{"formula": "InTaO4", "sg": "F-43m", "xc": "HSE06 hybrid DFT", "calculated minimum direct energy gap [eV]": 5.779}
{"formula": "GaIn6ScN8", "sg": "#156", "xc": "HISS", "calculated minimum direct energy gap [eV]": 1.845}